Simulation summary

An O atom (bonded to C and Si, and to Hf of the surface; one of 2 alike) of intact adsorbed Si(OEt)4 on a-HfO2 functionalized with OH at 6.7 groups/nm² (surface coverage 0.84 nm⁻²) was studied in r2SCAN ΔSCF on r2SCAN+rVV10 geometries (remark: its lab check passed, but had no case like this; one small patch, and a learned potential made the glass; a bond of the surface opens), where its O 1s core-level binding energy (CLBE, from the surface's pre-adsorption vacuum level, aligned to one measured peak) equals 537.27 eV, its O 1s binding energy shift relative to the substrate peak equals 2.92 eV, its initial-state term of ΔE_B(O 1s) relative to the substrate line equals 1.93 eV and its screening component of the substrate-referenced oxygen 1s binding-energy shift equals 0.99 eV.
BuSH adsorbed on Ru(0001), with a quarter layer of O in hcp hollows (2×2) (associative (non-dissociative) adsorption at 0.99 nm⁻²) was studied in r2SCAN+rVV10, where its surface deformation energy equals 0.07 eV, its adsorbate distortion energy equals 0.10 eV, its interaction energy of adsorbate and substrate frozen in their adsorbed geometries equals -2.08 eV and its non-local van der Waals contribution to the adsorption energy equals -0.62 eV.